The hydrogen-sodium pair (H_{i}–Na_{Zn}) in ZnO (charge 0, Cs symmetry, local vibrational mode: the highest of 4, mainly a stretch of O-H) was studied in r2SCAN meta-GGA, where its harmonic wavenumber equals 3576 1/cm, its wavenumber ν̃ in the harmonic approximation for ²H on the defect's H site equals 2603 1/cm and its harmonic vibrational frequency with ¹⁸O substituted for ¹⁶O at an O site 0.97 Å from the defect H atom equals 3565 1/cm.
An O atom (bonded to 2 In and 1 Ga; 3.04 Å from the defect) at an O vacancy (charge 0; the missing O was bonded to 3 In and 1 Zn; nearest metals Zn at 1.7 Å, In at 1.8 Å, In at 2.2 Å, In at 2.6 Å and Zn at 3.5 Å) in amorphous In-Ga-Zn oxide (In:Ga:Zn = 2:1:1) was studied in r2SCAN meta-GGA (remark: such values missed their lab check; a learned potential made the glass), where its nuclear quadrupole coupling constant C_Q of ¹⁷O equals 4.46 MHz and its EFG asymmetry parameter η equals 0.52.
Within r2SCAN meta-GGA, heavily F-doped In2O3 (Ia-3) with 2.08% substitution on the O sublattice (9.5×10²⁰ cm⁻³) (neutral dopants on a regular lattice, r2SCAN cell of the dopant-free crystal, SOC off) (remark: not checked against measurements) is found to have a ΔE_VBM (doped minus undoped, host cores aligned) of -0.027 eV, a remaining spectral weight at the top of the valence band of 97 %, a F-projected weight of the valence-band edge of 0.0 %, a CBM energy of the doped crystal relative to the pristine CBM, after alignment at the host cores of -0.078 eV, a CBM spectral weight of 99 % and a F character at the bottom of the conduction band of 0.3 %.
A surface Al atom (bonded to 9 Al, and to Mo of the adsorbate; 0.1 Å below the adsorbate-free surface's top heavy atom; one of 3 alike) beside the adsorbed product of the step MoO2Cl2 → MoOCl2* + O* on uncovered (111) face of aluminum (surface concentration Γ = 0.91 nm⁻²) was studied in RPBE ΔSCF on r²SCAN+rVV10 geometries (remark: its lab check passed, but had no case like this; the product may have lower forms), where its Al 2p3/2 core-level binding energy relative to EF (calibrated against one experimental peak) equals 72.48 eV and its Al 2p3/2 core-level shift with respect to the substrate line equals -0.17 eV.
gaseous SbEtCl2 (name: dichloro(ethyl)antimony) was studied in ωB97X-D3(BJ), where its Hirshfeld charge of the antimony atom equals 0.43 e, its q_Hirshfeld(Et) equals -0.07 e and its Hirshfeld partial charge on each chlorine atom equals -0.18 e.
Within ωB97M-V/SMD//B3LYP-D4 with 12 explicit outer waters, the uncharged aqueous species [Nb(SO4)(OH)3(H2O)2] (octahedral, singlet, ligand bound by 1 sulfuryl O; ligand, in any protonation state: sulfate) is found to have a summed IAO partial charge of the outer waters of 0.35 e.
Within HSE06 on r²SCAN geometries, an O atom (bonded to 1 In, 1 Ga and 1 Zn; 3.00 Å from the defect) at interstitial H (charge +1; as a hydroxyl; nearest metals Ga at 2.4 Å, In at 2.7 Å, In at 2.7 Å, Ga at 2.9 Å and Ga at 3.1 Å) in amorphous In-Ga-Zn oxide (In:Ga:Zn = 4:1:1) (remark: such values missed their lab check; a learned potential made the glass) is found to have a nuclear quadrupole coupling constant C_Q of ¹⁷O of 5.65 MHz.
(CH3)3CN on O-precovered Mo(110) (10.7 O/nm²) (supercell area of 1.12 nm²) was studied in rev-vdW-DF2 (remark: the layer has a lower arrangement that the search missed), where its net atoms-in-molecules (AIM) charge of the adsorbate equals -0.74 e, its change in surface work function after adsorption equals -0.50 eV and its highest harmonic wavenumber of the adsorbate equals 3040 1/cm.
The reaction O-H* + MoO2Cl2 → O-MoO2Cl* + HCl at a full inhibitor layer of ethanol (bound by EtOH + OH* → C2H5O* + H2O; 3.4 per nm²) on a-WO3 with 4.1 OH/nm² (W native oxide model) (surface cell area 1.46 nm²) was studied in r²SCAN+rVV10 (remark: one patch of a glass that a learned potential made), where its reacting H···Cl separation at the transition state equals 1.65 angstrom, its min of the two reacting Mo-O distances at the TS equals 1.95 angstrom, its TS Mo···O distance, longer reacting contact equals 3.02 angstrom, its reacting O···H separation at the transition state equals 1.13 angstrom and its reacting Mo···Cl separation at the transition state equals 3.15 angstrom.
gaseous W(NH2)2 (name: diamidotungsten) was studied in B2GP-PLYP-D3(BJ)//ωB97X-D3(BJ) (remark: a ground state's spin is unsure), where its E(triplet) − E(quintet) equals 0.03 eV.
In_i in amorphous W2N (initially placed in the largest voids and relaxed, averaged over sites) was studied in PBEsol on r²SCAN geometries (remark: not checked against measurements; a learned potential made the glass; the glass settled further at some sites), where its solution energy referenced to bulk In equals 0.89 eV.
Within r²SCAN ΔSCF on r²SCAN+rVV10 geometries, a C atom (in C5MoO5; bonded to O and Mo; C-O 1.15 Å, C-Mo 1.96 Å) of the adsorbed product of the step Mo(CO)6 → Mo(CO)5* + CO on α-cristobalite SiO2 (101) with silanol number αOH = 4.9 nm⁻² (single silanols) (surface concentration Γ = 0.61 nm⁻²) (remark: its lab check passed, but had no case like this; the product may have lower forms) is found to have a C 1s core-electron binding energy (CEBE) from the adsorbate-free substrate's vacuum level on a scale anchored to one measured line of 291.80 eV.
Within ωB97M-V//ωB97X-D3(BJ), the gas-phase dissociation SbH2I⁺ → SbHI + H⁺ (remark: not checked against measurements) is found to have a ΔE of dissociation at 0 K of 7.00 eV.
The Si primary knock-on atom (PKA) in Si [Fd-3m, no. 227] (PKA coordinated by 4 Si, 144-atom supercell, 0 K, recoil direction [-0.17 -0.23 1], 39° from the direction to a bonded neighbor, impact parameter 1.5 Å with the Si atom 1.8 Å ahead, single trajectory, PKA energy 20.6 eV) was studied in r²SCAN molecular dynamics, where its E_pot(t = 3.81 fs) − E_pot(perfect crystal) equals 1.45 eV, its E_pot(t = 4.79 fs) − E_pot(perfect crystal) equals 2.25 eV, its E_pot(t = 7.89 fs) − E_pot(perfect crystal) equals 5.16 eV, its E_pot(t = 11.34 fs) − E_pot(perfect crystal) equals 6.79 eV, its E_pot(t = 16.41 fs) − E_pot(perfect crystal) equals 6.27 eV and its E_pot(t = 24.32 fs) − E_pot(perfect crystal) equals 7.14 eV.
the reaction BH2N(C(CH3)(NCH(CH3)2))(CH(CH3)2)* → iPr-amd* + BH2* on Co(0001) (iPr-amd: N,N'-diisopropylacetamidinate) was studied in rev-vdW-DF2 (remark: not checked against measurements), where its energy of reaction with all species adsorbed separately equals 0.72 eV.
Ir at the Pd site of monolayer PdS2 in the pentagonal phase (free-standing) was studied in r²SCAN+rVV10 (remark: not checked against measurements), where its formation energy when neutral (from fcc Ir and fcc Pd) equals 1.07 eV.
Within HISS, Hg on Si's site in zinc-blende SiGe [F-43m] (an ordered alloy, net spin 3 μB at charge +1 and 2 μB at charge 0) (remark: the spin is unsure; from an extrapolated curve; such barriers missed their lab check, and real ones can be far lower) is found to have a classical electron capture barrier at charge +1 from the configuration coordinate diagram of 1.61 eV and an Eb,p (classical, CC diagram, q = 0 before capture) of 0.00 eV.
B1-phase GaN with Ca occupying 4.17% and Ti occupying 4.17% of cation sites (cell and ions relaxed to zero stress, single Ga44Ca2Ti2N48 SQS cell) was studied in r²SCAN+rVV10, where its N effective coordination number equals 5.9 and its average bond length of N equals 2.113 angstrom.
a free-standing θ-Al2O3(100) slab (C2/m) with 6 cation layers (indexed using lattice parameters 11.8, 2.9 and 5.6 Å, 2×1 simulation cell, 1 NH3 per 33 Å² added to each of the two surfaces) was studied in r²SCAN on r²SCAN+rVV10 geometries (remark: not checked against measurements), where its surface energy (mean of both faces, relative to the crystal and free NH3 at 0 K) equals 0.38 J m⁻², its energy relative to bulk corundum (α phase, R-3c) and isolated NH3 at 0 K equals 119.7 meV per cation, its energy of the crystal that it was cut from relative to the bulk α (corundum, R-3c) phase equals 54.6 meV per cation and its ΔE per adsorbed NH3 with respect to the clean film (negative when adsorption is favored) equals -0.839 eV.
Within LAK on r²SCAN geometries, an In atom (bonded to 6 O; 3.86 Å from the defect) at interstitial H (charge -1; as H on metal; nearest metals In at 1.8 Å, In at 1.9 Å, Ga at 3.1 Å, Ga at 3.2 Å and Zn at 3.4 Å) in InGaZnO4 in the amorphous state (remark: such values missed their lab check, which had only other elements; a learned potential made the glass; usually not the lowest form at this charge; includes a lasting rearrangement of the glass) is found to have a quadrupole coupling constant C_Q of ¹¹⁵In of 162 MHz.
wurtzite ZnO with Cd on 33.3% of the cation sites (stress-free, one quasi-random Zn32Cd16O48 cell) was studied in r2SCAN meta-GGA (remark: the same calculation in r2SCAN+rVV10 missed its lab check), where its ε∞,⊥ equals 5.20 and its ε∞ parallel to c equals 5.20.
I–H bond scission in adsorbed HI on Ru(0001) with an I precoverage of 5.9 × 10^14 cm⁻² (supercell area of 1.02 nm²) was studied in rev-vdW-DF2 (remark: not checked against measurements), where its energy of reaction with all species adsorbed separately equals -1.12 eV.
Cleavage along the (111) plane of Cu [Fm-3m, no. 225] was studied in r2SCAN meta-GGA (remark: this method missed its lab check; leaves out plastic flow and lattice trapping), where its Griffith fracture toughness K_Ic (min. over crack front orientations) equals 0.75 MPa m^0.5 and its Griffith K_Ic for the toughest crack-front direction equals 0.77 MPa m^0.5.
IrF2* + H* -> IrF* + HF* on Ir (111) was studied in optB88-vdW//rev-vdW-DF2 (remark: the same calculation in rev-vdW-DF2 missed its lab check), where its activation barrier with respect to the separately adsorbed reactants equals 0.32 eV.
The reaction O-H* + HfCp(NMe2)3 → O-Hf(C5H5)(NMe2)2* + HNMe2 (HfCp(NMe2)3 = (cyclopentadienyl)tris(dimethylamido)hafnium) on hydroxylated monoclinic ZrO2(-111), with 4.5 bridging OH per nm² (1.33 nm² cell, gas at 10 Pa) was studied in transition-state theory on HSE06-D3(BJ)//r²SCAN+rVV10 (remark: r2SCAN+rVV10 missed its lab check on sticking probabilities; a lower, reacted state exists; includes a rearrangement of the surface), where its base-10 logarithm of the per-site net rate in s⁻¹ at 150 °C, assuming no competing reactions equals 4.1, its base-10 logarithm of the per-site net rate in s⁻¹ at 250 °C, assuming no competing reactions equals 4.1, its base-10 logarithm of the per-site net rate in s⁻¹ at 350 °C, assuming no competing reactions equals 4.0 and its base-10 logarithm of the per-site net rate in s⁻¹ at 450 °C, assuming no competing reactions equals 3.9.
gaseous IrI (name: iridium monoiodide) was studied in PBE0-D3(BJ)//ωB97X-D3(BJ) (remark: not checked against measurements; a ground state's spin is unsure), where its adiabatic electron affinity equals 1.93 eV.
Ta-site Be in amorphous Ta36Si14N50 (site-averaged) was studied in r2SCAN meta-GGA (remark: a learned potential made the glass), where its Be magnetic moment equals 0.0 Bohr magnetons and its distance between Be and the closest atom equals 1.65 angstrom.
Within scalar-relativistic ωB97M-V, an isolated neutral Ti–Ge atom pair (energy: CM frame, scattering: classical, potential: repulsive part, state: lowest found) (remark: not checked against measurements) is found to have a momentum-transfer cross section at 100 eV of 3.72 Å², a momentum-transfer cross section at 300 eV of 2.23 Å², a momentum-transfer cross section at 1000 eV of 1.12 Å² and a momentum-transfer cross section at 3000 eV of 0.566 Å².
Y2Mo3Si4 [P21/c, no. 14] (crystal structure from r2SCAN, cell edges c, a, b in order of increasing length) was studied in LAK + Boltzmann transport with a constant relaxation time (remark: the same calculation in r2SCAN missed its lab check on Hall coefficients for a constant mean free path), where its direction-averaged ordinary low-field Hall coefficient RH at 295 K (negative for electrons) equals -13.9 ×10⁻¹⁰ m³/C.
The reaction N-[C2H6ClSi]* + Ru(EtCp)2 → N-Ru(EtCp)* + [C2H6ClSi]EtCp (Ru(EtCp)2 = bis(ethylcyclopentadienyl)ruthenium) at a full inhibitor layer of dichlorodimethylsilane (bound by SiMe2Cl2 + H* → SiC2H6Cl* + HCl; 2.6 per nm²), less one molecule per cell, on a-Si3N4 with an areal density of 4.3 per nm² for NH2 and 4.3 per nm² for NH (surface cell area 1.16 nm²) was studied in optB88-vdW//r²SCAN+rVV10 (remark: not checked against measurements; from a constrained structure, not a true saddle; its edge-sharing tetrahedra may be unusually reactive; one patch of a glass that a learned potential made; the slab has a lower form), where its transition-state energy referenced to the reactants at infinite separation equals 4.80 eV and its ETS − EIS, with the adsorbed state as initial state (IS) equals 5.95 eV.
Within PBE0-D3(BJ)/SMD//B3LYP-D4, the aqueous scission of the aluminum–nitrogen bond in Al(OH)2(H2O)-NHAl(OH)2(H2O) (a molecular model for AlN) by HF in the presence of H3O⁺ (3 extra explicit H2O, [preassociated etchant] = 1 M, via initial coordination of the entering group to the metal) (remark: this method missed its lab check; the change with temperature is unreliable; the metal has fewer neighbors than in many solids, so may react far more easily than its film; the metal may hold too few waters; ωB97M-V's barriers on metals are below measured ones; forms with a further bridge, which can be much lower, were left out) is found to have a log10 of the per-bond transition state theory rate in s⁻¹ at 80 °C with 1 M preformed etchant complex of 1.9.
Within PBE0-D3(BJ)//ωB97X-D3(BJ), the gas-phase dissociation SnCl4(thf) → SnCl4 + THF (thf: tetrahydrofuran) (remark: not checked against measurements) is found to have a bond strength (BDE, 0 K) of 0.50 eV.